Calculated properties

[PBE0-D3(BJ)/SMD//B3LYP-D4] cleavage of Ge–O in Ge(GeH3)3–OGeH3 by HCl (aq.), native Ge oxide cluster model, microsolvated by 3 additional H2O, c(preassociated etchant) = 1 mol/L, associative path (remark: this method missed its lab check; the change with temperature is unreliable; rough, as its top isn't a saddle): log10 of the per-bond transition state theory rate in s⁻¹ at 80 °C with 1 M preformed etchant complex = 6.6
[PBE0-D3(BJ)/SMD//B3LYP-D4] aqueous hydrolysis of the Si-O bond of Si(OH)2-O in the ring Si(OH)2O(SiH2O)2 (a cluster model of strained SiO2), assisted by NH3, with 3 extra explicit water molecules and 1 M etchant, via an associative route (remark: this method missed its lab check; the change with temperature is unreliable): log10 of the Eyring rate constant per bond (s⁻¹) at 80 °C and 1 M etchant = 3.9